At the PBEsol + transition-state theory with r²SCAN vibrations level, ScSi (scandium monosilicide) in Cmcm (stoichiometric crystal) (remark: the same calculation in r2SCAN missed its lab check on diffusion in compounds; a lower path may exist) shows an activation energy for net-transport (not tracer) diffusion of Sc along the a axis at 300 °C of 4.50 eV, a log10 of the mass-transport (non-tracer) diffusion coefficient of Sc along the a axis in cm²/s at 100 °C of -61.2, a log10 of the mass-transport (non-tracer) diffusion coefficient of Sc along the a axis in cm²/s at 300 °C of -40.0 and a log10 of the mass-transport (non-tracer) diffusion coefficient of Sc along the a axis in cm²/s at 400 °C of -34.1.

At the RPBE + transition-state theory with r²SCAN vibrations level, Al2Sc in Fd-3m (stoichiometric crystal) (remark: the same calculation in r2SCAN missed its lab check on diffusion in compounds; a lower path may exist) shows a local Arrhenius slope at 300 °C, as an activation energy, of the net-transport (not tracer) diffusivity of Sc of 2.66 eV, a log₁₀ of the Sc diffusivity for net mass transport (not the tracer diffusivity) in cm²/s at 100 °C of -37.2, a log₁₀ of the Sc diffusivity for net mass transport (not the tracer diffusivity) in cm²/s at 300 °C of -24.6 and a log₁₀ of the Sc diffusivity for net mass transport (not the tracer diffusivity) in cm²/s at 400 °C of -21.2.